Simulation summary

* α-cristobalite SiO2(101) at a single-silanol coverage of 4.9 groups/nm², etch step (*O)3Si(NH2) + HF(g) → (*O)2SiF(NH2) + *OH (HF breaking the Si-O back bond), 1.63 nm² cell: r2SCAN+rVV10 (remark: charges from the smooth valence density) q_Bader(reacting Si) at the TS 3.21 e, q_Bader(reacting O) at the TS -1.56 e, q_Bader(reacting F) at the TS -0.81 e, q_Bader(reacting H) at the TS 0.70 e
* amorphous Si3N4 with 4.3 NH2 and 4.3 NH per 100 Å² of surface, reaction WF6 → WF5* + F* at a full inhibitor layer of acetylacetone (enol) (bound by Hacac + NH2* → C5H7O2* + NH3; 3.4 per nm²), less one molecule per cell,, 1.16 nm² cell: r2SCAN+rVV10 (remark: an unconfirmed saddle; one patch of a glass that a learned potential made; the slab has a lower form) Bader partial charge on the reacting Si atom in the transition-state structure 3.13 e, Bader partial charge on the reacting N atom in the transition-state structure -1.29 e, Bader partial charge on the reacting W atom in the transition-state structure 3.34 e, Bader partial charge on the reacting F atom in the transition-state structure -0.82 e